Calculated properties

Calculations on La-doped ferroelectric ZrO2 (Pca21, 6.25% cation substitution, 1.56% of O sites vacant for charge compensation) with dopants filling adjacent (001) cation planes one after another (stress-free, Zr30La2O63 cell, lowest unconstrained path found for polarization reversal in 32 formula units) with r2SCAN+rVV10 (remark: not checked against measurements) yield a switching barrier of 16.0 meV per formula unit.
Calculations on a surface Hf atom (bonded to 6 O, and to Cl of the adsorbate; 1.6 Å below the adsorbate-free surface's top heavy atom; one of 2 alike) beside the adsorbed product of the step O-H* + TiCl4 → O-TiCl3* + HCl on hydroxylated monoclinic HfO2(-111), with 2.3 terminal OH and 2.3 bridging OH per nm² (coverage 0.76 per nm²) with r2SCAN ΔSCF on r2SCAN+rVV10 geometries (remark: its lab check passed, but had no case like this; its calibration, in a metal, may not carry over; the product may have lower forms; less sure for a transition metal in a compound) yield a core-level Hf 4f7/2 binding energy (from the vacuum level of the adsorbate-free surface, calibrated to one measured line) of 21.56 eV.
With ωB97M-V/SMD//B3LYP-D4, we obtain for the aqueous cleavage of the Si-O bond of Si(OH)2(O⁻)-OSiH3 (a cluster model of SiO2 in an alkali) by water (helped by H3PO4) (3 further explicit waters, etchant at 1 mol/L, an alternative to the lowest path found, associative path) (remark: this method missed its lab check) a Gibbs energy barrier at 25 °C (largest rise from the reactants or any minimum reached first) of 62.3 kJ/mol.
Calculations on a Si atom (in Cl5Si2; bonded to 2 Cl and Si, and to O of the surface) of the adsorbed product of the step O-H* + Si2Cl6 → O-Si(SiCl3)Cl2* + HCl (SiCl3 = trichlorosilyl) on amorphous SiO2 with 4.1 OH per nm² (coverage 0.69 per nm²) with HSE06 ΔSCF on r2SCAN+rVV10 geometries (remark: its lab check passed, but had no case like this; one small patch, and a learned potential made the glass; the surface is metastable, as it has a lower form; the product may have lower forms) yield a core-level Si 2p3/2 binding energy (from the vacuum level of the adsorbate-free surface, calibrated to one measured line) of 108.68 eV and a core-level Si 2p3/2 binding-energy shift (relative to the substrate's own line) of -0.23 eV.
Calculations on a single Ir adatom on one layer of pseudomorphic Cu on Ir(111) with r2SCAN+rVV10 (remark: not checked against measurements; the added element's arrangement is assumed) yield a hopping diffusion barrier in the easiest direction of 0.146 eV and a barrier for exchange with a surface atom of 0.216 eV.
With r2SCAN+rVV10//rev-vdW-DF2, we obtain for the reaction AlH2(dmap)* → AlH2* + dmap* on Al-terminated θ-CuAl2(001) (dmap: 1-dimethylamino-2-propoxide) (remark: the same calculation in rev-vdW-DF2 missed its lab check; DFT didn't follow the whole path) an activation barrier from the adsorbed reactant of 1.59 eV and an energy of the transition state relative to the gas-phase reactant of -0.94 eV.
With LDA, we obtain for La/V co-substituted anatase TiO2 with 1 La and 1 V on the Ti sublattice per 8 f.u. (lowest arrangement found, stress-free) (remark: the same calculation in r2SCAN+rVV10 missed its lab check; the rutile cell is partly reconstructed; these methods wrongly put other TiO2 phases below rutile) an energy relative to the rutile phase of -73.5 meV per formula unit.
Calculations on CN(ads) on Ti5Si3(0001), mixed Si–Ti termination (1.44 nm² cell) with rev-vdW-DF2 (remark: the program warned about an electronic state) yield a work function (4.2 per nm²) of 4.97 eV and a mean Bader charge per adsorbate (4.2 per nm²) of -1.94 e.
Calculations on Si(100)-(2×1) with one H on each dimer atom and adsorbed TaF5 (coverage 0.85 per nm², intact) with ωB97M-V//r2SCAN+rVV10 (remark: not checked against measurements; counts from the monomer, though the vapour can be largely dimers) yield an adsorption energy (negative if bound) of -0.62 eV.
Calculations on a free-standing Hf0.5Zr0.5O2 slab (parent phase: polar orthorhombic Pca21, orientation: (101), cation layers: 12) (polar axis c, Hf and Zr in alternate planes, with 3 H2O taken up on each face and 1 × (H⁺ taken off on the positive face and H⁺ added on the negative face) per 37 Å² cell) with one-shot HSE06 on r2SCAN+rVV10 orbitals and geometries (remark: not checked against measurements) yield a surface energy (mean of both faces, relative to the crystal and free H2O at 0 K) of -0.04 J/m2, an energy relative to the bulk monoclinic (P21/c) phase and free H2O at 0 K of 59.1 meV per cation, an energy of the crystal that it was cut from relative to the bulk monoclinic (P21/c) phase of 66.1 meV per cation and an energy change from the bare film (per cell, taking up H2O, negative if favorable) of -8.901 eV.
With HSE06 ΔSCF on r2SCAN+rVV10 geometries, we obtain for a Y atom (bonded to 6 N and 3 C) of gaseous tris(N,N'-diisopropylformamidinato)yttrium (Y(iPr-fmd)3) (isolated molecule) (remark: its lab check passed, but lacked some of these elements; less sure for a transition metal in a compound) a core-level Y 3d5/2 binding-energy shift (relative to Y bonded to 15 C in gaseous YCp3) of -0.35 eV.
Calculations on an O atom (bonded to 2 In and 1 Zn; 2.73 Å from the defect) at an O vacancy (charge 0; the missing O was bonded to 1 In, 2 Ga and 1 Zn; nearest metals Zn at 1.7 Å, Ga at 1.8 Å, Ga at 1.9 Å, In at 2.5 Å and Zn at 3.7 Å) in a-InGaZnO4 at a low density of 5.24 g/cm³ with r2SCAN (remark: such values missed their lab check; a learned potential made the glass) yield a quadrupole coupling C_Q of ¹⁷O of 4.42 MHz and a field-gradient asymmetry η of 0.57.
Calculations on the gas-phase reaction BH2F → BH + HF with ωB97M(2)//PBE0-D3(BJ) (remark: not checked against measurements) yield a reaction enthalpy at 298 K of 493.9 kJ/mol.
With PBE0-D3(BJ)/SMD//B3LYP-D4 with no outer waters, we obtain for the aqueous conversion of [Ag(NH2OH)2(H2O)]⁺ (T-shaped, singlet, ligand bound by 2 amine N, protonated at O on N ×2) to [Ag(NH2OH)2]⁺ (linear, singlet, ligand bound by 2 amine N, protonated at O on N ×2) (balanced by liquid water; ligand, in any protonation state: hydroxylamine) (remark: not checked against measurements) a standard Gibbs energy change at 25 °C of -0.6 kJ/mol.
With r2SCAN-D4//ωB97X-D3(BJ), we obtain for the gas-phase dissociation LaMeCl2 → LaCl2 + CH3 (remark: not checked against measurements) a bond dissociation energy at 0 K of 2.56 eV.
With transition-state theory on RPBE with r2SCAN+rVV10's prefactor, we obtain for a single Cu adatom at a close-packed step of Mo(110) (remark: the same calculation in r2SCAN+rVV10 missed its lab check on barriers) a rate per path of descending the step by a hop (25 °C) of 160000 s⁻¹, a rate per path of descending the step by a hop (100 °C) of 3.8e+06 s⁻¹, a rate per path of descending the step by a hop (250 °C) of 1.5e+08 s⁻¹ and a rate per path of descending the step by a hop (400 °C) of 1.1e+09 s⁻¹.
With RPBE, we obtain for diffusion of the Si self-interstitial along the coincidence interface of tetragonal WSi2(110) with N-terminated TiN(111) (matched at 4:9 surface cells, rotated by 0.2°, TiN strained by 1.2% and 0.4%) (remark: the same calculation in r2SCAN missed its lab check; an idealized interface) a segregation energy from the same defect in bulk WSi2 (negative if bound) of -5.97 eV.
Calculations on an isolated neutral Pt–Hg atom pair (lowest electronic state found, relative to the separate atoms) with scalar-relativistic LDA (remark: not checked against measurements; lacks spin-orbit coupling, which matters here) yield an interaction energy (1.2 Å apart) of 147.1 eV, an interaction energy (1.3 Å apart) of 94.57 eV, an interaction energy (1.4 Å apart) of 60.39 eV, an interaction energy (1.5 Å apart) of 38.13 eV, an interaction energy (1.6 Å apart) of 23.60 eV and an interaction energy (1.8 Å apart) of 7.905 eV.
Calculations on gaseous Zr(NMe2)2 (name: bis(dimethylamido)zirconium) with r2SCAN-D4//ωB97X-D3(BJ) (remark: not checked against measurements; a ground state's spin is unsure) yield an adiabatic ionization energy of 5.42 eV, a vertical electron affinity of 0.22 eV and an adiabatic electron affinity of 0.31 eV.
With ωB97M(2)//PBE0-D3(BJ), we obtain for the gas-phase reaction BH2(OiPr) → BH + iPrOH (remark: not checked against measurements) a reaction enthalpy at 298 K of 506.5 kJ/mol.
With HSE06, we obtain for an adatom of Si on free-standing monolayer 2H-MoS2 (remark: such values missed their lab check) a transition level above valence band (+2/+1) of 0.49 eV, a transition level below conduction band (+2/+1) of 1.73 eV, a transition level relative to the vacuum level (+2/+1) of -5.88 eV, a transition level above valence band (+1/0) of 1.24 eV, a transition level below conduction band (+1/0) of 0.98 eV and a transition level relative to the vacuum level (+1/0) of -5.14 eV.
With scalar-relativistic Hartree-Fock, we obtain for an isolated pair of neutral P and Sb atoms (lowest electronic state found, head-on collision, by centre-of-mass energy) (remark: not checked against measurements; the basis may hold a barely bound electron too tightly) a distance of closest approach (at 3000 eV) of 0.3817 Å.
Calculations on the reaction SiH4(g) + H* → SiH3* + H2(g) (exchange with a surface group; the molecule's Si atom gives one of its own H atoms to the leaving group, and takes the surface's) at a surface Si atom on H-covered Si0.5Ge0.5(001)-(2×1) under −2.0% epitaxial strain, commensurate with Si (2.36 nm² cell) with ωB97M-V//r2SCAN+rVV10 (remark: not checked against measurements; one random arrangement of the alloy) yield an adsorption energy before reaction (negative if bound) of -0.27 eV, a reaction energy (from the separated reactants to the separated products) of -0.10 eV, a reaction energy (from the separated reactants to the adsorbed products, before desorption) of -0.15 eV and a desorption energy of the gaseous product of 0.05 eV.
With PBEsol, we obtain for CsCl-type GaRh (r2SCAN structure) a product ρλ of resistivity and mean free path (constant mean free path) of 13.9 ×10⁻¹⁶ Ω m².
With optB88-vdW//rev-vdW-DF2, we obtain for the CH2* + O* → CH* + OH* step on the (111) surface of Pt (remark: not checked against measurements) a reaction energy (each species adsorbed separately) of -0.54 eV.
With ωB97M-V without VV10//ωB97X-D3(BJ), we obtain for gaseous InMe2(OSiMe3) (name: dimethyl(trimethylsiloxo)indium) a dipole moment of 2.53 D.
Calculations on free-standing defect-free h-BN monolayer with one Ni adatom, at 2% biaxial tensile strain (where it lands) with r2SCAN+rVV10 yield a Bader charge of Ni of 0.18 e, a Hirshfeld moment of Ni of 0.00 μB, a net spin moment of 0 μB, a shortest Ni-N distance of 1.83 Å and a shortest Ni-B distance of 2.27 Å.
With transition-state theory on optB88-vdW//r2SCAN+rVV10, we obtain for the reaction [C4H8O]* + Mo(CO)6 → [C4H8O]Mo(CO)5* + CO at a full inhibitor layer of butanal (bound by butanal → C4H8O*; 0.9 per nm²) on a-Si3N4 with an areal density of 4.3 per nm² for NH2 and 4.3 per nm² for NH (1.16 nm² cell, gas at 10 Pa) (remark: not checked against measurements; a higher saddle may lie on the way; from a constrained structure, not a true saddle; its edge-sharing tetrahedra may be unusually reactive; one patch of a glass that a learned potential made; the slab has a lower form; with estimated vibrations) a log10 of the rate constant of the reaction from the adsorbed state in s⁻¹ (250 °C) of -11.1.
With optB88-vdW//rev-vdW-DF2, we obtain for the surface reaction AlHI* → AlI* + H* on the Al-terminated γ-TiAl(110) surface (remark: this method puts whole depositions too far uphill) a reaction energy (each species adsorbed separately) of -0.47 eV.
Calculations on a free-standing ZrO2 slab (parent phase: polar orthorhombic Pca21, orientation: (111), cation layers: 8) (polar axis c, with 4 H2O taken up on each face and 1 × (H⁺ taken off on the positive face and H⁺ added on the negative face) per 46 Å² cell) with one-shot HSE06 on r2SCAN+rVV10 orbitals and geometries (remark: not checked against measurements) yield a surface energy (mean of both faces, relative to the crystal and free H2O at 0 K) of -0.18 J/m2, an energy relative to the bulk monoclinic (P21/c) phase and free H2O at 0 K of 30.5 meV per cation, an energy of the crystal that it was cut from relative to the bulk monoclinic (P21/c) phase of 62.4 meV per cation and an energy change from the bare film (per cell, taking up H2O, negative if favorable) of -8.562 eV.
Calculations on grain boundary diffusion of S along the Σ5 (310)[001] symmetric tilt grain boundary in fcc Cu with r2SCAN (remark: this method missed its lab check) yield an energy of the substitutional S above the most stable state of S there of 0.00 eV, an energy of the pair of substitutional S and a vacancy on Cu sites above the most stable state of S there of 0.40 eV and an energy of the S interstitial or interstitialcy above the most stable state of S there of 0.33 eV.
Calculations on the gas-phase electron-impact dissociative ionization AgCl(C2H4) + e⁻ → C2H4⁺ + AgCl + 2e⁻ with ωB97M-V//ωB97X-D3(BJ) (remark: not checked against measurements) yield a thermochemical threshold energy at 0 K of 11.29 eV.